Simulation summary

indium oxide In2O3 (Pbcn), nitrogen-for-oxygen substitution (N_O) (site 1 of 2), 1 in 24 by r2SCAN+rVV10 => net spin moment of the cell 1 μB, largest spin moment on one atom 0.670 μB
MgZn3O4 (Pm-3m), neutral F interstitial, 32-atom cell by r2SCAN meta-GGA => net spin moment of the cell 1 μB, largest spin moment on one atom 0.478 μB
MnGeO3 (R3c), neutral oxygen self-interstitial (O_i), 40-atom cell by GGA-PBE => net spin moment of the cell 0.074 μB, largest spin moment on one atom 3.970 μB
SnSi5C6 (R3), neutral carbon vacancy (V_C) (site 3 of 4), 24-atom cell by PBE+D3 (remark: doubtful) => net spin moment of the cell 0.138 μB, largest spin moment on one atom 0.048 μB
Mg2TiGeO6 (R3), neutral interstitial copper (Cu_i), 40-atom cell by GGA-PBEsol (remark: doubtful) => net spin moment of the cell 0.337 μB, largest spin moment on one atom 0.121 μB
Ti3Si3N8 (P-6), Ga substituting for Si, 1 in 9 by GGA-PBE (remark: doubtful: the moment doesn't fit the electron count, so bands are partly filled on this k-mesh) => net spin moment of the cell 0.708 μB, largest spin moment on one atom 0.150 μB
BN (P-6m2), neutral boron self-interstitial (B_i), under -3% of biaxial strain in the (0001) plane, 36-atom cell by DFT-LDA => net spin moment of the cell 1 μB, largest spin moment on one atom 0.467 μB
strontium tungsten oxide SrWO4 (I41/amd), vanadium-for-tungsten substitution, 25% V by GGA-PBE => net spin moment of the cell 1 μB, largest spin moment on one atom 0.207 μB
cristobalite-type BPO4 (I-4), silicon-for-boron substitution (Si_B), 1 in 5 by GGA-PBE => net spin moment of the cell 0.991 μB, largest spin moment on one atom 0.264 μB
hafnium zirconium selenide HfZrSe4 (P-3m1), neutral hafnium vacancy (V_Hf), 24-atom cell by r2SCAN+rVV10 (remark: doubtful: the moment doesn't fit the electron count, so bands are partly filled on this k-mesh) => net spin moment of the cell 2.525 μB, largest spin moment on one atom 0.272 μB
marcasite-type FeSe2, neutral interstitial copper (Cu_i), 24-atom cell by optB86b-vdW (remark: doubtful) => net spin moment of the cell 0.474 μB, largest spin moment on one atom 0.066 μB
thortveitite-type Sc2Si2O7, hafnium-for-scandium substitution (Hf_Sc), 1 in 6 by DFT-LDA (remark: doubtful) => net spin moment of the cell 0.407 μB, largest spin moment on one atom 0.050 μB